When tetragonal InGaP2 (100) [zincblende (110)] with a tetragonal AlInP2 (112) [zincblende (110)] overlayer, lattice match 4 is calculated with r2SCAN+rVV10 with HSE06 band edges (remark: not checked against measurements), the valence band offset of AlInP2 with respect to InGaP2 is -0.31 eV and the conduction band offset of AlInP2 with respect to InGaP2 is 0.10 eV.
We ran r2SCAN+rVV10 with HSE06 band edges on tetragonal AlInAs2 (112) [zincblende (110)] with a hexagonal MoS2 (0001) overlayer and found that its valence band offset of MoS2 with respect to AlInAs2 is -0.29 eV and its conduction band offset of MoS2 with respect to AlInAs2 is -0.24 eV.